clean Al(110) surface after addition of 6.7 F/nm², recoil ejection of AlF from the surface, kick along the outward normal to the group AlF as a whole, which has 4 Al-F bonds to the surface and whose Al lies 1.64 Å below the highest atom, 0.90 nm² cell at 0 K; r2SCAN molecular dynamics (remark: not checked against measurements); outward kinetic energy left to the AlF once it has escaped (estimated after a recoil of 8.25 eV) 0.55 eV; outward kinetic energy left to the AlF once it has escaped (estimated after a recoil of 9.7 eV) 2.03 eV